DFT results

- a-B0.6Mg0.22Zr0.18O1.48: r2SCAN (remark: a learned potential made the glass) static dielectric constant 8.54
- a-Al0.58Hf0.42O1.71: r2SCAN (remark: a learned potential made the glass) static dielectric constant 13.4
- a-HfZrAlOxNy (Hf:Zr:Al = 48:31:21, O:N = 93:7): r2SCAN (remark: a learned potential made the glass) static dielectric constant 19.0
- a-HfSiLaOxNy (Hf:Si:La = 67:23:10, O:N = 81:19): r2SCAN (remark: a learned potential made the glass) static dielectric constant 16.9
- amorphous Si59C21N20 at 2.661 g/cm³: r2SCAN (remark: a learned potential made the glass) static dielectric constant 13.0
- a-Ti0.4Zn0.27Ge0.18Ta0.15O1.805: r2SCAN (remark: a learned potential made the glass) static dielectric constant 18.3
- amorphous 55.4SnO2-25.6ZnO-16.4GeO2-2.6In2O3 (mol%): r2SCAN (remark: a learned potential made the glass) static dielectric constant 13.7
- a-Ga0.36Zn0.25Sn0.21In0.18O1.48: r2SCAN (remark: a learned potential made the glass) static dielectric constant 14.8
- amorphous Hf85Ba15 oxide: r2SCAN (remark: a learned potential made the glass) static dielectric constant 18.0
- amorphous Si82P18 oxide: r2SCAN (remark: a learned potential made the glass) static dielectric constant 4.06
- a-Zr0.36Hf0.26Nb0.23Al0.15O2.04: r2SCAN (remark: a learned potential made the glass) static dielectric constant 19.0
- a-Zr0.65La0.35O1.825: r2SCAN (remark: a learned potential made the glass) static dielectric constant 23.6
- a-Al0.8Mg0.14Zr0.06O1.46: r2SCAN (remark: a learned potential made the glass) static dielectric constant 9.67
- a-Si0.6Sr0.24Ca0.16O1.6: r2SCAN (remark: a learned potential made the glass) static dielectric constant 7.78
- a-Si0.61N0.39 (ρ = 2.563 g/cm³): r2SCAN (remark: a learned potential made the glass) static dielectric constant 11.8
- a-Ga12Ge22Sb12Se54: r2SCAN (remark: a learned potential made the glass) static dielectric constant 18.4